DFT results

TaVAl6 (space group Cmmm) by PET-OMAD-S (machine-learned potential) -> bulk modulus B0 127 GPa